We ran PET-MAD-S 1.6 (machine-learned potential) on YLaMg [Cmcm, no. 63] and found that its G_Hill is 18.81 GPa, its Young's modulus E in the Hill approximation is 47.45 GPa, its Poisson's ratio (Hill) is 0.261, its longitudinal sound velocity vl (polycrystalline) is 3.613 km/s, its transverse acoustic velocity vT in polycrystalline form is 2.055 km/s and its θD from elastic constants is 215.8 K.
We ran PBEsol on GaInCaTe₄ [I4̄, no. 82] and found that its hole effective mass (harmonic mean over directions) is 0.493 m₀, its G_Hill is 10.62 GPa, its Young's modulus E in the Hill approximation is 27.69 GPa, its single-crystal elastic constant C11 is 55.60 GPa and its single-crystal elastic constant C12 is 16.17 GPa.
We ran HSE06 on Ru₄ZrMg [F4̄3m, no. 216] (on the lattice of MgZrCo4) (remark: without LO-TO splitting) and found that its highest phonon wavenumber at q = 0 (without LO–TO splitting) is 383 1/cm.
When Ni₂AuAgSr₂Si₄ [C222, no. 21] is calculated with r²SCAN, the enthalpy of formation is -0.41 eV atom⁻¹.
When PdPtNi8 [P4/m] is calculated with PET-OMat-S (machine-learned potential), the mean atomic volume is 11.8 Å³/atom.
When Al₆GaSb₄As₃ [R3m, no. 160] is calculated with N12-SX, the calculated direct gap Eg,dir is 1.105 eV.
We ran PBEsol+DMFT on BaSrFe2Rh2P4 [C222] and found that its largest persistent d-electron local moment in the paramagnet is 0.212 μB, its max. instantaneous d moment is 1.745 μB and its ratio of the quasiparticle effective mass to the band mass is 1.208.
We ran HSE06 on BiIn₄Sb₃ [I4mm, no. 107] (at 1 GPa) and found that its density of states N(E) averaged over approximately EF ± 0.2 eV is 0.209 states/eV per atom.
When chalcopyrite CuBSe₂ is calculated with r²SCAN (remark: without LO-TO splitting), the highest phonon wavenumber at q = 0 (without LO–TO splitting) is 579 1/cm.
We ran r²SCAN+D3(BJ) on Al₂NP [P4̄m2, no. 115] and found that its conduction-band effective mass is 0.34 m₀.
We ran PET-OMat-S (machine-learned potential) on AgPdSc [I4mm, no. 107] and found that its mean atomic volume is 18.1 Å³/atom.
We ran revTPSS on Sn₂C₃ [I4̄m2, no. 119] (remark: doubtful: it includes the strain energy of another functional's geometry) and found that its enthalpy of formation is 1.11 eV atom⁻¹.